* CrB-type YSi [Cmcm]: r2SCAN meta-GGA mean on site force constant (Y) 128 N/m, mean on site force constant (Si) 122 N/m
* NaCuMnSe2 [P3m1]: r2SCAN meta-GGA mean on site force constant (Na) 29 N/m, mean on site force constant (Cu) 39 N/m, mean on site force constant (Mn) 101 N/m, mean on site force constant (Se) 105 N/m
* BaPt(SO4)2 [C2/m]: r2SCAN meta-GGA mean on site force constant (Ba) 81 N/m, mean on site force constant (Pt) 398 N/m, mean on site force constant (S) 1204 N/m, mean on site force constant (O) 368 N/m
* AgBSe2 [I-42d]: r2SCAN meta-GGA mean on site force constant (Ag) 50 N/m, mean on site force constant (B) 171 N/m, mean on site force constant (Se) 172 N/m
* B1 ScN: r2SCAN meta-GGA mean on site force constant (Sc) 238 N/m, mean on site force constant (N) 197 N/m
* SrAl2S4 [Cccm]: r2SCAN meta-GGA mean on site force constant (Sr) 59 N/m, mean on site force constant (Al) 215 N/m, mean on site force constant (S) 145 N/m
* ordered BaSe0.25S0.75 [Cmmm]: r²SCAN+rVV10 mean on site force constant (Ba) 72 N/m, mean on site force constant (Se) 67 N/m, mean on site force constant (S) 59 N/m
* BaCuAs [P63/mmc]: r²SCAN+rVV10 mean on site force constant (Ba) 69 N/m, mean on site force constant (Cu) 63 N/m, mean on site force constant (As) 100 N/m
* MgZnMnO4 [Imma]: r²SCAN+U mean on site force constant (Mg) 221 N/m, mean on site force constant (Zn) 169 N/m, mean on site force constant (Mn) 452 N/m, mean on site force constant (O) 236 N/m
* C6H12MnN8O2 [C2/c]: r²SCAN+rVV10 mean on site force constant (Mn) 141 N/m, mean on site force constant (C) 805 N/m, mean on site force constant (O) 529 N/m, mean on site force constant (N) 671 N/m, mean on site force constant (H) 229 N/m
* Ba5P2O2 [Fmmm]: r²SCAN+rVV10 mean on site force constant (Ba) 75 N/m, mean on site force constant (P) 58 N/m, mean on site force constant (O) 74 N/m
* Ca5MnP4 [Cm]: r2SCAN meta-GGA mean on site force constant (Ca) 83 N/m, mean on site force constant (Mn) 97 N/m, mean on site force constant (P) 99 N/m